Relaxed structures from a DFT study of these cases:
- RuO4 adsorbed on a full inhibitor layer of butyltrihydroxysilane (bound by Si(nBu)(OH)3 → SiC4H11O3* + ½ H2; 5.4 per nm²) on bare Cu(111)
- the reaction [C4H10O3Si]H* + RuO4 → [C4H10O3Si]ORuO2(OH)* at a full inhibitor layer of butyltrihydroxysilane (bound by Si(nBu)(OH)3 → SiC4H11O3* + ½ H2; 5.4 per nm²) on bare Cu(111)
- the reaction RuO4 → RuO3* + O* at a full inhibitor layer of butyltrihydroxysilane (bound by Si(nBu)(OH)3 → SiC4H11O3* + ½ H2; 5.4 per nm²) on bare Cu(111)
- RuO4 adsorbed on a full inhibitor layer of butyltrihydroxysilane (bound by Si(nBu)(OH)3 → SiC4H11O3* + ½ H2; 5.4 per nm²), less one molecule per cell, on bare Cu(111)
- the reaction RuO4 → RuO3* + O* at a full inhibitor layer of butyltrihydroxysilane (bound by Si(nBu)(OH)3 → SiC4H11O3* + ½ H2; 5.4 per nm²), less one molecule per cell, on bare Cu(111)
- the reaction RuO4 → RuO4* (between the inhibitors) at a full inhibitor layer of butyltrihydroxysilane (bound by Si(nBu)(OH)3 → SiC4H11O3* + ½ H2; 5.4 per nm²), less one molecule per cell, on bare Cu(111)

They can include metastable forms and reference structures, such as a clean host or a free molecule. Learned potentials proposed many of the starting structures, and made any amorphous part.

A slab (C32Cu108H88O28RuSi8), relaxed in r2SCAN+rVV10 with the first 54 atoms held:
265
Lattice="13.0813 0 0 -6.5407 11.3288 0 0 0 30" pbc="T T F"
Cu 2.907 0 6
Cu 7.267 0 6
Cu 11.628 0 6
Cu 0.727 1.259 6
Cu 5.087 1.259 6
Cu 9.448 1.259 6
Cu -1.454 2.518 6
Cu 2.907 2.518 6
Cu 7.267 2.518 6
Cu 0.727 3.776 6
Cu 5.087 3.776 6
Cu 9.448 3.776 6
Cu -1.454 5.035 6
Cu 2.907 5.035 6
Cu 7.267 5.035 6
Cu -3.634 6.294 6
Cu 0.727 6.294 6
Cu 5.087 6.294 6
Cu -1.454 7.553 6
Cu 2.907 7.553 6
Cu 7.267 7.553 6
Cu -3.634 8.811 6
Cu 0.727 8.811 6
Cu 5.087 8.811 6
Cu -5.814 10.07 6
Cu -1.453 10.07 6
Cu 2.907 10.07 6
Cu 1.454 0 8.056
Cu 5.814 0 8.056
Cu 10.174 0 8.056
Cu -0.727 1.259 8.056
Cu 3.634 1.259 8.056
Cu 7.994 1.259 8.056
Cu 1.454 2.518 8.056
Cu 5.814 2.518 8.056
Cu 10.174 2.518 8.056
Cu -0.727 3.776 8.056
Cu 3.634 3.776 8.056
Cu 7.994 3.776 8.056
Cu -2.907 5.035 8.056
Cu 1.454 5.035 8.056
Cu 5.814 5.035 8.056
Cu -0.727 6.294 8.056
Cu 3.634 6.294 8.056
Cu 7.994 6.294 8.056
Cu -2.907 7.553 8.056
Cu 1.454 7.553 8.056
Cu 5.814 7.553 8.056
Cu -5.087 8.811 8.056
Cu -0.727 8.811 8.056
Cu 3.634 8.811 8.056
Cu -2.907 10.07 8.056
Cu 1.454 10.07 8.056
Cu 5.814 10.07 8.056
Cu 4.359 0.026 10.036
Cu 10.922 1.23 10.114
Cu 2.162 1.267 10.058
Cu 6.545 1.27 10.105
Cu -0.018 2.516 10.122
Cu 4.369 2.52 10.14
Cu 8.697 2.531 10.112
Cu -0.003 5.008 10.134
Cu 4.322 5.001 10.147
Cu -2.176 6.252 10.088
Cu 6.54 6.27 10.104
Cu -4.343 7.532 10.12
Cu 0.014 7.532 10.111
Cu 4.332 7.514 10.053
Cu -2.195 8.807 10.07
Cu 2.163 8.8 10.129
Cu 6.533 8.784 10.071
Cu -4.367 10.022 10.067
Cu 0.011 10.053 10.076
Cu 4.327 10.059 10.097
Cu 2.16 11.311 10.098
Cu 6.52 11.299 10.096
Cu 10.908 3.748 10.16
Cu 2.17 3.777 10.173
Cu 6.531 3.773 10.165
Cu 8.737 5.025 10.152
Cu 2.148 6.25 10.167
Cu 9.445 1.237 12.038
Cu -1.447 7.593 12.028
Cu 5.159 8.738 12.039
Cu -1.487 10.078 11.99
Cu -3.632 11.324 11.972
Cu 7.283 0.015 12.128
Cu 0.703 1.237 12.051
Cu 5.065 1.283 12.138
Cu 2.932 2.487 12.133
Cu 5.079 6.27 12.074
Cu 2.812 7.47 12.114
Cu 7.28 7.527 12.101
Cu 7.264 10.01 12.101
Cu 11.609 2.417 12.222
Cu 7.267 2.512 12.212
Cu 0.735 3.712 12.193
Cu 9.488 3.726 12.174
Cu 5.063 3.796 12.235
Cu -1.437 4.97 12.183
Cu 7.288 5.05 12.166
Cu -3.581 6.297 12.172
Cu 0.686 6.272 12.249
Cu -3.619 8.815 12.247
Cu 0.67 8.799 12.176
Cu 2.823 10.135 12.194
Cu 5.087 11.214 12.194
Cu 2.879 5.033 12.359
O 3.688 8.695 13.229
O -4.345 10.272 13.42
O -0.767 11.242 13.462
O -2.59 7.578 13.644
O -0.578 5.929 13.752
O 0.684 1.049 14.017
H 1.15 0.187 14.064
O 7.028 2.246 14.122
O 9.63 3.671 14.137
O 7.783 5.247 14.14
O 7.431 7.803 14.055
O 2.488 10.604 14.148
H 2.925 0.617 14.164
O 11.329 1.845 14.227
O 0.727 3.434 14.206
O 2.899 5.735 14.207
O 0.127 8.968 14.173
O 5.06 10.575 14.158
O 5.129 3.978 14.26
H 8.525 4.55 14.308
H 11.662 0.934 14.411
O 3.01 1.565 14.395
H 5.2 4.95 14.544
H 9.013 0.144 14.628
Ru 6.548 9.471 14.62
H -2.985 9.907 14.591
H 0.563 4.271 14.701
Si -1.67 6.717 14.729
H 0.987 8.729 14.669
H 8.12 1.79 14.849
H 10.165 4.904 14.814
H 2.582 7.484 14.783
Si -0.71 10.298 14.815
Si 3.621 9.49 14.929
Si 1.533 2.193 15.007
Si 7.285 6.505 15.068
Si 10.166 2.536 15.177
Si 6.07 2.965 15.193
O 5.68 6.211 15.157
H 5.203 7.13 15.23
O -2.267 10.067 15.235
O 2.393 8.291 15.3
O 5.046 8.514 15.282
H 4.349 1.55 15.355
O 8.945 1.499 15.425
O -2.683 5.659 15.401
Si 2.624 5.182 15.686
O 2.702 3.488 15.756
O -5.615 10.163 15.84
O 4.982 2 15.957
H 3.576 3.089 15.985
H 0.621 6.162 15.957
O 1.024 5.294 16.071
H 7.27 0.343 16.26
C -1.026 7.48 16.337
H 0.02 7.805 16.304
H 7.995 3.916 16.401
H -1.586 8.411 16.448
C 0.166 10.748 16.387
H -4.212 7.656 16.456
H 0.937 9.978 16.511
H 0.128 0.996 16.604
H -1.263 3.575 16.626
C 6.941 3.756 16.642
C 0.962 1.696 16.7
C 8.102 6.903 16.68
C 3.699 10.324 16.654
H 4.671 10.834 16.71
C 10.811 3.176 16.793
H 6.519 4.751 16.799
H 2.951 11.107 16.783
H 10.218 4.066 17.026
H 8.654 6.028 17.027
H 2.586 0.285 17.076
H 4.564 5.073 17.128
H 3.956 6.707 17.113
H 0.57 2.594 17.192
C 3.642 5.663 17.154
H -0.827 5.649 17.521
H 6.67 8.326 17.498
C 2.039 1.077 17.601
C -1.258 6.648 17.614
H 5.312 0.433 17.693
H -1.383 10.025 17.745
C -0.651 10.835 17.684
H 11.378 1.347 17.846
H -2.331 6.499 17.761
C 7.197 7.416 17.805
H 4.354 8.581 17.766
H 2.63 8.864 17.84
C 3.602 9.373 17.849
H 2.783 1.837 17.871
H 7.331 2.028 17.88
C 10.792 2.254 18.014
C 6.855 3.008 17.975
H 6.417 6.678 18.032
H 9.767 1.91 18.199
H 5.808 2.811 18.231
H 2.348 4.431 18.41
C 2.9 5.378 18.467
H 2.142 6.152 18.631
H 0.384 7.574 18.648
H -5.782 11.007 18.595
H 7.583 0.217 18.796
H 8.568 3.973 18.844
C -0.669 7.333 18.842
H -4.331 8.478 18.832
C 1.434 0.498 18.874
H 0.809 9.823 18.887
C 0.27 10.775 18.898
H -1.172 8.293 18.995
H -0.719 3.272 19.064
C 7.518 3.791 19.103
C 8.011 7.702 19.063
H 7.049 4.78 19.174
C 3.788 10.076 19.19
H 3.147 10.963 19.227
C 11.324 2.97 19.251
H 8.584 6.804 19.327
H 4.817 10.453 19.254
H 0.81 1.262 19.354
H 10.77 3.905 19.391
H -3.4 10.594 19.378
H 4.546 4.494 19.523
C 3.844 5.326 19.662
H 4.453 6.237 19.672
C 2.488 0.003 19.851
H -0.228 5.554 20.001
H 6.572 9.024 20.004
C -0.775 6.493 20.106
H 3.122 0.827 20.188
C 7.154 8.13 20.244
C -0.444 10.946 20.229
H 5.571 0.574 20.272
H -1.818 6.245 20.326
H 11.823 1.208 20.417
H 7.864 2.085 20.395
C 7.429 3.086 20.447
H 4.13 8.299 20.39
H 2.45 8.831 20.353
C 3.486 9.181 20.384
H -1.186 10.159 20.386
C 11.25 2.132 20.519
H 6.449 7.341 20.519
H 10.218 1.851 20.742
H -4.5 10.87 20.733
H 6.388 2.972 20.76
H 2.497 4.268 20.989
C 3.11 5.174 20.985
H -0.37 7.023 20.972
H 7.762 8.352 21.122
H 0.258 10.912 21.065
H 7.954 3.64 21.228
H 2.444 6.023 21.159
H 3.633 9.704 21.332
H -1.44 2.677 21.38
H 3.802 5.113 21.827

A slab (C32Cu108H88O28RuSi8), relaxed in r2SCAN+rVV10 with the first 54 atoms held:
265
Lattice="13.0813 0 0 -6.5407 11.3288 0 0 0 30" pbc="T T F"
Cu 2.907 0 6
Cu 7.267 0 6
Cu 11.628 0 6
Cu 0.727 1.259 6
Cu 5.087 1.259 6
Cu 9.448 1.259 6
Cu -1.454 2.518 6
Cu 2.907 2.518 6
Cu 7.267 2.518 6
Cu 0.727 3.776 6
Cu 5.087 3.776 6
Cu 9.448 3.776 6
Cu -1.454 5.035 6
Cu 2.907 5.035 6
Cu 7.267 5.035 6
Cu -3.634 6.294 6
Cu 0.727 6.294 6
Cu 5.087 6.294 6
Cu -1.454 7.553 6
Cu 2.907 7.553 6
Cu 7.267 7.553 6
Cu -3.634 8.811 6
Cu 0.727 8.811 6
Cu 5.087 8.811 6
Cu -5.814 10.07 6
Cu -1.453 10.07 6
Cu 2.907 10.07 6
Cu 1.454 0 8.056
Cu 5.814 0 8.056
Cu 10.174 0 8.056
Cu -0.727 1.259 8.056
Cu 3.634 1.259 8.056
Cu 7.994 1.259 8.056
Cu 1.454 2.518 8.056
Cu 5.814 2.518 8.056
Cu 10.174 2.518 8.056
Cu -0.727 3.776 8.056
Cu 3.634 3.776 8.056
Cu 7.994 3.776 8.056
Cu -2.907 5.035 8.056
Cu 1.454 5.035 8.056
Cu 5.814 5.035 8.056
Cu -0.727 6.294 8.056
Cu 3.634 6.294 8.056
Cu 7.994 6.294 8.056
Cu -2.907 7.553 8.056
Cu 1.454 7.553 8.056
Cu 5.814 7.553 8.056
Cu -5.087 8.811 8.056
Cu -0.727 8.811 8.056
Cu 3.634 8.811 8.056
Cu -2.907 10.07 8.056
Cu 1.454 10.07 8.056
Cu 5.814 10.07 8.056
Cu 4.334 0.002 10.078
Cu 13.05 0 10.116
Cu 6.545 1.248 10.1
Cu 10.897 1.225 10.103
Cu -0.025 2.478 10.122
Cu 4.354 2.538 10.125
Cu 8.701 2.502 10.067
Cu 10.908 3.738 10.077
Cu 2.196 3.761 10.115
Cu 0.009 5.011 10.055
Cu 4.353 5.017 10.124
Cu 8.723 5.038 10.125
Cu -2.188 6.268 10.092
Cu 2.163 6.273 10.136
Cu 6.563 6.28 10.134
Cu -0.023 7.51 10.117
Cu 4.352 7.535 10.07
Cu 8.708 7.531 10.101
Cu -2.175 8.8 10.092
Cu 2.16 8.781 10.116
Cu 6.512 8.779 10.104
Cu -0.002 10.044 10.094
Cu 4.335 10.045 10.141
Cu -4.371 10.075 10.07
Cu 2.149 11.288 10.116
Cu 2.166 1.26 10.161
Cu 6.549 3.773 10.165
Cu 9.424 1.21 12.043
Cu 5.067 1.288 12.043
Cu 0.739 3.698 12.043
Cu 9.459 3.74 12.047
Cu -1.43 4.929 12.038
Cu -3.656 8.836 12.045
Cu 7.242 10.067 12.035
Cu 5.13 6.278 12.063
Cu 2.93 7.51 12.105
Cu -1.508 7.566 12.135
Cu 0.694 8.699 12.122
Cu -1.488 10.089 12.07
Cu 0.697 1.225 12.215
Cu 2.927 2.508 12.217
Cu 7.31 2.476 12.162
Cu 11.587 2.451 12.179
Cu 5.141 3.806 12.224
Cu 2.909 5.033 12.171
Cu 7.347 5.066 12.23
Cu 0.695 6.201 12.174
Cu -3.586 6.283 12.173
Cu 7.292 7.604 12.191
Cu 5.084 8.778 12.156
Cu 2.811 10.048 12.169
Cu -3.655 11.301 12.162
Cu 0.681 11.297 12.167
Cu 5.048 11.252 12.199
O -0.47 5.338 13.771
O 4.297 8.02 13.829
O -0.552 10.85 13.782
O -2.548 7.003 13.855
O 7.615 2.392 14.075
O 11.101 2.436 14.062
O 2.758 5.27 14.086
O 7.605 8.017 14.107
O 0.065 8.313 14.104
O 2.406 9.844 14.207
O -3.681 11.074 14.194
O 0.699 1.24 14.314
O 3.074 2.603 14.287
O 5.457 4.003 14.288
O 7.942 5.352 14.277
O 4.901 11.108 14.279
H 8.852 4.994 14.541
H -3.09 10.322 14.542
H 5.562 0.802 14.646
H 0.724 2.191 14.636
H 3.923 2.189 14.614
H 10.617 3.717 14.627
H 5.538 4.937 14.63
H 0.863 7.879 14.573
H -2.458 8.368 14.625
H 2.489 10.766 14.618
H 8.614 1.504 14.734
H 0.357 4.312 14.677
Si -1.709 5.875 14.708
H 2.393 6.521 14.744
H 5.224 7.029 14.711
H 5.728 10.716 14.662
H 7.377 9.313 14.828
O 10.299 4.635 14.945
Si 3.259 8.613 14.929
Si -0.599 9.629 14.857
Si 10.885 1.171 15.031
Si 6.408 2.854 15.033
Si 2.559 3.995 15.046
Si 7.424 6.727 15.058
O -2.201 9.242 15.067
Si 1.599 0.155 15.174
O 9.272 0.845 15.16
O 5.309 1.616 15.164
O 0.938 3.672 15.186
O 5.805 6.412 15.24
O 2.14 7.423 15.181
O 7.159 10.184 15.328
H -0.065 6.743 16.305
C -1.12 6.456 16.38
H 5.009 9.326 16.504
C 0.175 9.956 16.511
H 0.825 10.836 16.451
H 3.271 1.073 16.629
H 4.144 4.996 16.56
H -1.661 7.374 16.637
H -3.986 7.597 16.575
C 3.925 9.188 16.564
C 11.657 1.331 16.716
H -0.688 2.143 16.683
C 6.965 3.412 16.711
H 8.043 3.614 16.659
C 3.389 4.213 16.694
C 8.257 6.902 16.719
H 0.845 9.106 16.697
H 3.511 10.194 16.714
C 2.199 0.887 16.766
H 1.738 1.879 16.845
H 12.229 0.411 16.896
H 3.95 3.297 16.918
H 6.49 4.375 16.936
H 8.701 5.95 17.024
H -0.654 4.58 17.362
C -1.287 5.459 17.532
H 6.829 8.339 17.49
H -2.318 5.09 17.567
H -1.571 9.317 17.634
H 7.237 1.507 17.711
H 2.023 5.526 17.747
H 2.528 7.987 17.724
C -0.785 10.078 17.701
H -1.298 11.047 17.669
H 10.256 2.544 17.843
H 4.182 7.429 17.802
C 7.359 7.443 17.837
C 3.565 8.336 17.788
H 9.873 0.837 17.855
C 10.708 1.546 17.901
H 5.619 2.159 17.861
C 6.679 2.44 17.861
C 2.523 4.563 17.907
H 1.718 3.829 18.03
C 1.984 0.16 18.093
H 6.579 6.709 18.084
H -4.043 10.52 18.082
H -5.621 11.278 18.235
H -4.119 8.483 18.775
C -0.949 6.089 18.878
H 0.078 6.477 18.85
H -1.604 6.955 19.03
H 0.468 8.954 19.02
C -0.06 9.914 19.032
H 3.106 10.012 19.03
H 3.573 1.177 19.109
H 4.085 5.441 19.084
C 8.118 7.854 19.1
C 3.747 9.124 19.079
H 4.773 9.501 19.124
H 0.714 10.686 19.118
H 11.919 0.403 19.245
C 11.428 1.384 19.235
H 2.031 1.998 19.184
C 7.041 3.053 19.204
H 8.113 3.275 19.221
C 3.362 4.621 19.181
C 2.498 1.01 19.252
H -0.848 2.125 19.299
H 3.96 3.705 19.253
H 6.531 4.019 19.286
H 7.044 9.64 19.572
O 8.795 6.758 19.739
H -0.418 4.282 19.948
H -2.127 4.706 20.049
C -1.115 5.119 20.035
C 7.266 8.684 20.045
H 6.365 6.14 20.088
H -1.758 9.189 20.165
C -0.996 9.972 20.228
H 2.384 7.992 20.324
H 6.321 8.203 20.293
C 3.422 8.334 20.336
H -1.509 10.934 20.277
H 9.726 0.735 20.404
H 7.178 1.229 20.373
C 10.505 1.502 20.437
H 5.59 1.999 20.418
C 6.667 2.194 20.4
H 1.893 5.667 20.39
H 4.055 7.447 20.434
H 10.01 2.474 20.471
C 2.546 4.795 20.452
C 2.242 0.433 20.635
H 1.91 3.923 20.628
H -3.849 10.773 20.747
H 1.171 0.337 20.828
H -0.936 5.598 21.001
O 6.501 5.897 21.016
H 7.801 8.887 20.973
H 3.563 8.938 21.235
H -0.459 9.837 21.169
H 6.935 2.686 21.335
H 3.191 4.92 21.324
H 2.662 1.076 21.41
H 11.05 1.38 21.376
O 8.869 4.367 21.414
Ru 8.343 5.969 21.408
O 8.702 7.107 22.591

A slab (C28Cu108H77O25RuSi7), relaxed in r2SCAN+rVV10 with the first 54 atoms held:
246
Lattice="13.0813 0 0 -6.5407 11.3288 0 0 0 27.5" pbc="T T F"
Cu 2.907 0 6
Cu 7.267 0 6
Cu 11.628 0 6
Cu 0.727 1.259 6
Cu 5.087 1.259 6
Cu 9.448 1.259 6
Cu -1.454 2.518 6
Cu 2.907 2.518 6
Cu 7.267 2.518 6
Cu 0.727 3.776 6
Cu 5.087 3.776 6
Cu 9.448 3.776 6
Cu -1.454 5.035 6
Cu 2.907 5.035 6
Cu 7.267 5.035 6
Cu -3.634 6.294 6
Cu 0.727 6.294 6
Cu 5.087 6.294 6
Cu -1.454 7.553 6
Cu 2.907 7.553 6
Cu 7.267 7.553 6
Cu -3.634 8.811 6
Cu 0.727 8.811 6
Cu 5.087 8.811 6
Cu -5.814 10.07 6
Cu -1.453 10.07 6
Cu 2.907 10.07 6
Cu 1.454 0 8.055
Cu 5.814 0 8.055
Cu 10.174 0 8.055
Cu -0.727 1.259 8.055
Cu 3.634 1.259 8.055
Cu 7.994 1.259 8.055
Cu 1.454 2.518 8.055
Cu 5.814 2.518 8.055
Cu 10.174 2.518 8.055
Cu -0.727 3.776 8.055
Cu 3.634 3.776 8.055
Cu 7.994 3.776 8.055
Cu -2.907 5.035 8.055
Cu 1.454 5.035 8.055
Cu 5.814 5.035 8.055
Cu -0.727 6.294 8.055
Cu 3.634 6.294 8.055
Cu 7.994 6.294 8.055
Cu -2.907 7.553 8.055
Cu 1.454 7.553 8.055
Cu 5.814 7.553 8.055
Cu -5.087 8.811 8.055
Cu -0.727 8.811 8.055
Cu 3.634 8.811 8.055
Cu -2.907 10.07 8.055
Cu 1.454 10.07 8.055
Cu 5.814 10.07 8.055
Cu 13.054 0 10.125
Cu 10.884 1.228 10.084
Cu 6.495 1.258 10.106
Cu 0.014 2.504 10.095
Cu 8.712 2.489 10.12
Cu 2.183 3.748 10.086
Cu 6.523 3.746 10.102
Cu 10.891 3.781 10.098
Cu -0.031 5.032 10.1
Cu 4.365 5.011 10.121
Cu 8.734 5.021 10.107
Cu 2.168 6.274 10.058
Cu 6.533 6.286 10.1
Cu -0.013 7.524 10.091
Cu 4.376 7.539 10.106
Cu 8.711 7.514 10.112
Cu -2.167 8.799 10.113
Cu 2.177 8.816 10.063
Cu 6.531 8.78 10.107
Cu 4.374 10.043 10.111
Cu -4.365 10.063 10.08
Cu -0.038 10.062 10.078
Cu 2.168 11.321 10.062
Cu 2.175 1.236 10.175
Cu 4.337 2.503 10.165
Cu -2.198 6.278 10.166
Cu -2.205 11.303 10.18
Cu 11.616 2.495 12.033
Cu 7.268 5.006 12.042
Cu 2.895 7.568 12.029
Cu -3.621 8.785 12.047
Cu 0.74 8.819 12.049
Cu 0.703 11.315 12.031
Cu 9.427 1.229 12.132
Cu 7.251 2.472 12.149
Cu 9.428 3.718 12.121
Cu 0.688 3.755 12.072
Cu 2.942 5.05 12.061
Cu 5.077 6.278 12.14
Cu 0.715 6.358 12.107
Cu -1.445 7.547 12.146
Cu 7.281 7.55 12.148
Cu 2.86 10.029 12.069
Cu 7.254 10.045 12.054
Cu 0.669 1.247 12.194
Cu 5.037 1.229 12.202
Cu 2.856 2.505 12.216
Cu 5.113 3.754 12.197
Cu -1.46 4.981 12.218
Cu 9.435 6.273 12.237
Cu 5.081 8.813 12.202
Cu -1.429 10.042 12.238
Cu -3.683 11.263 12.236
Cu 5.082 11.31 12.197
O 1.501 5.159 13.468
O 3.508 11.289 13.608
O 9.563 3.478 14.14
O -0.848 7.421 14.129
O 0.491 1.225 14.221
O 4.951 6.213 14.207
O 7.282 7.505 14.187
O 5.047 8.783 14.187
O -0.999 10.032 14.239
O 4.957 1.189 14.309
O 5.197 3.755 14.255
O -1.457 5.002 14.3
O 9.294 6.157 14.284
H -1.047 6.436 14.345
O -4.153 10.798 14.263
O 2.74 3.057 14.397
H 8.701 3.081 14.431
H 3.698 3.351 14.41
H 5.138 5.24 14.416
H 8.032 6.837 14.394
H 5.114 0.218 14.497
O 7.354 2.272 14.455
H 3.405 8.606 14.508
H 7.605 1.291 14.608
H 0.355 2.147 14.623
O 2.5 8.983 14.645
H -3.768 9.939 14.592
H 0.393 10.613 14.632
Si 1.741 4.305 14.835
Si 5.773 7.503 14.848
H -0.463 4.09 14.893
Si 10.101 4.88 14.869
H -3.368 7.707 14.908
Si 2.74 10.597 14.885
O 1.193 11.18 14.88
Si 5.788 2.451 14.984
H 6.023 9.933 14.962
Si -1.358 8.689 15.064
Si 1.192 0.117 15.224
O 0.344 3.541 15.216
O -3.007 8.589 15.176
O 6.648 10.324 15.619
H 3.481 5.502 15.994
C 2.433 5.294 16.233
H 1.946 6.278 16.262
H 11.083 2.741 16.536
H 0.54 8.599 16.54
H 4.582 10.95 16.466
C 3.491 10.999 16.526
H 2.803 1.301 16.615
H 7.917 6.83 16.619
C 9.937 4.586 16.693
C 5.849 7.497 16.696
C -0.543 8.614 16.718
H 9.785 0.713 16.768
C 1.825 0.843 16.796
C 5.699 2.473 16.826
H 8.928 4.183 16.864
H 6.65 0.525 17.037
H -0.786 6.475 17.013
H 5.92 8.553 16.98
H 1.152 1.664 17.078
H 4.759 2.945 17.138
H 4.909 7.129 17.118
H 6.492 3.137 17.192
C 10.987 3.596 17.218
H -1.111 4.077 17.212
H 4.921 0.516 17.318
H -3.109 5.515 17.269
H 6.82 5.665 17.341
C 7.051 6.735 17.282
H -0.75 9.538 17.268
H 3.192 9.027 17.37
C 5.836 1.097 17.496
H 2.573 3.53 17.501
C 2.338 4.597 17.598
C -0.953 7.409 17.571
C 2.982 10.07 17.64
H 1.89 10.141 17.715
H -3.954 10.342 17.687
H -2.03 7.456 17.773
C -4.648 11.155 17.942
H 1.304 4.634 17.958
H -5.629 10.679 18.059
H 4.304 5.112 18.282
H 12.047 1.376 18.486
H 9.771 2.497 18.615
C 10.704 3.074 18.62
C 3.271 5.201 18.64
H 7.835 8.265 18.562
H 3.073 6.277 18.724
H 0.873 7.248 18.693
C 7.469 7.237 18.663
C -0.202 7.335 18.896
H 4.689 10.311 18.918
C 6.099 1.203 18.994
H 8.319 6.639 19.012
C 3.596 10.364 19.003
H 7.081 1.664 19.137
C -1.232 2.224 19.149
H 3.306 0.878 19.176
H -0.313 2.814 19.214
O 7.537 4.127 19.169
H 9.904 0.066 19.292
C 2.304 0.445 19.271
H 10.531 3.922 19.292
H -0.517 5.223 19.284
H 0.281 10.519 19.29
H 5.374 1.892 19.445
H 5.547 7.885 19.436
H -0.334 8.283 19.428
H 1.633 1.282 19.496
H -1.448 10.701 19.585
C 6.355 7.198 19.698
C -0.477 11.189 19.702
C -0.669 6.186 19.777
H 5.921 6.198 19.777
H 3.327 8.369 19.818
H 3.353 3.465 19.931
C 3.142 4.535 20.002
H -1.734 6.273 20.008
H 11.633 1.828 20.143
C 3.114 9.407 20.085
H 2.036 9.492 20.236
H -3.631 9.905 20.201
H 2.129 4.646 20.397
C -4.271 10.766 20.412
H -5.286 10.387 20.562
H 3.838 4.959 20.727
H -0.127 6.161 20.725
H 6.722 7.48 20.687
Ru 7.874 4.024 20.838
H -0.279 11.295 20.77
H 3.599 9.608 21.042
O 8.551 2.503 21.169
O 8.971 5.253 21.252
H -3.937 11.208 21.352
O 6.434 4.211 21.713
